Computed values

monoclinic zirconium oxide (P21/c), Ta-Mg pair (Ta_Zr–Mg_Zr), charge -2, spin 1/2, about C1 symmetry, nucleus: Zr with 7 O at 2.06 to 2.28 Å, 3.45 Å from the atom with the most spin / PBEsol on HSE06 geometries (remark: hardly checked against measurements for such a metal; the isotropic part is numerically unsure by about 3 MHz; the isotropic part lacks core polarization) / isotropic ⁹¹Zr hyperfine coupling a -12.9 MHz
hafnium zirconate (HfZrO4) (Pc), W-Mg pair (W_Hf–Mg_Hf), polar orthorhombic phase, Hf and Zr in alternate (001) planes, charge +1, spin 1/2, about C1 symmetry, nucleus: Zr with 7 O at 2.02 to 2.28 Å, 2.28 Å from the atom with the most spin / r²SCAN on HSE06 geometries (remark: the isotropic part is numerically unsure by about 3 MHz; the isotropic part lacks core polarization; in a test radical the isotropic part was over 25% off the all-electron value) / isotropic ⁹¹Zr hyperfine coupling a 9.89 MHz